Compound	Case	Theory	Remark	Result
amorphous indium gallium oxide with an atomic In:Ga ratio of 1:2	O atom (neighbours Ga at 1.82 Å (which has 4 O), Ga at 1.87 Å (4 O), In at 2.15 Å (5 O); 2.58 Å from the defect) at an O vacancy holding one H (charge +1; as H on metal; the missing O was bonded to 2 In and 2 Ga; nearest metals Ga at 1.9 Å, In at 2.1 Å, In at 2.3 Å, Ga at 2.5 Å and Ga at 3.7 Å)	HSE06 on r2SCAN geometries	such values missed their lab check; a learned potential made the glass; the structure isn't a minimum in HSE06	¹⁷O quadrupolar coupling constant C_Q 5.89 MHz; asymmetry parameter η of the electric field gradient tensor 0.33
(111)-oriented CoSi2 with a bare surface ending in the atomic planes Si, Co, Si	F atom (bonded to Si of the surface) of reacted hexafluorobutadiene (split into C4F5 (on Co and Si) and F (on Si)), coverage 0.91 × 10¹⁴ cm⁻²	r2SCAN ΔSCF on r2SCAN+rVV10 geometries	not checked against measurements; other products may be lower	EB(F 1s) plus adsorbate-free surface work function, minus EB of F bonded to C in gaseous C4F6 (F–C 1.35 Å) -3.92 eV; initial-state part of the F 1s shift (relative to F bonded to C in gaseous C4F6, F-C 1.35 Å, after adding the adsorbate-free surface's work function) -1.11 eV; final-state (screening) part of the F 1s shift (relative to F bonded to C in gaseous C4F6, F-C 1.35 Å, after adding the adsorbate-free surface's work function) -2.81 eV
SiO2 on InGaZnO4 (both amorphous, model 2)	O atom (bonded to 1 H at 0.97 Å, 1 Si at 1.69 Å and 1 In at 2.25 Å; bonded to the added H; 0.8 Å into the amorphous SiO2 from the interface) at N on O's site with added H (charge +5; spin moment 1 μB; 0.9 Å into the amorphous InGaZnO4 from the interface) in a stack	r2SCAN ΔSCF on HSE06 geometries	atoms' shifts narrowly missed their lab check; one small model of the interface; the mean of any spin-split line; includes a wider rearrangement of the stack; an unsure alignment; atoms move off their sites; includes this model's interface dipole	O 1s CLS vs. mean BE inside defect-free a-InGaZnO4 4.09 eV
amorphous In-Ga-Zn-O (In:Ga:Zn = 1:3:6)	Zn atom (bonded to 4 O; to 5 O without the defect; 2.53 Å from the defect) at an O vacancy (charge +2; the missing O was bonded to 1 Ga and 3 Zn; nearest metals Zn at 2.3 Å, Zn at 2.5 Å, Zn at 2.6 Å, Ga at 2.8 Å and Zn at 3.2 Å)	r2SCAN meta-GGA	such values missed their lab check; a learned potential made the glass; includes a lasting rearrangement of the glass	⁶⁷Zn C_Q -14.9 MHz; asymmetry parameter η of the electric field gradient tensor 0.78